Calculated properties

Formula & Symmetry & System & Functional & Remark & Result \\
\hline
ScRhAu$_2$ & No. 123 & uniaxial strain ε = +1.5% along [110] & DFT (PBEsol) & - & density of states within about 0.2 eV of the Fermi energy 0.140 states/eV per atom; elastic strain energy 1.249 meV atom⁻¹; σ (uniaxial, tension positive) 1.761 GPa \\
Zn$_2$HfO$_4$ & No. 12 & - & DFT (PBEsol) & - & CBM effective mass 0.34 m₀ \\
NbRh$_3$ & No. 221 & -3% biaxial strain parallel to (110) & DFT (PBEsol) & - & density of states within about 0.2 eV of the Fermi energy 0.536 states/eV per atom; mean Fermi speed 5.451 10⁵ m/s; elastic strain energy 50.00 meV atom⁻¹; half-trace of the in-plane stress tensor (compression negative) -19.48 GPa \\
Be$_3$MgSeTe$_3$ & No. 160 & - & r2SCAN+rVV10 & - & orientationally averaged effective hole mass (harmonic average) 0.445 m₀ \\
Rb4KH5 & R-3m & - & PET-MAD-S 1.6+D3(BJ) (machine-learned potential) & - & E$_f$ -0.28 eV atom⁻¹ \\
ordered ZrSb$_{0.5}$P$_{0.5}$ & No. 194 & - & SCAN+rVV10 & - & volume 20.9 Å³/atom \\
TiPdP & No. 189 & - & DFT (PBEsol) & without LO-TO splitting & highest-frequency Γ mode without LO–TO splitting 383 cm⁻¹ \\
Ba2Mg3In & R-3m & - & r2SCAN meta-GGA & - & ρ 3.912 g/cm3; average nearest-neighbour interatomic distance 3.434 Å; a 6.486 Å; unit-cell parameter c 16.16 Å; average In-site bond length (6 nearest neighbors) 3.281 Å \\